| Compound | Space group | Theory | ΔE(VB1–VB2) [eV] |
|---|---|---|---|
| Ag₂UO₂F₄ | C2/m | DFT-r2SCAN | 0.00 |
| CsKRe₂O₈ | R3̄m | DFT-r2SCAN | 0.00 |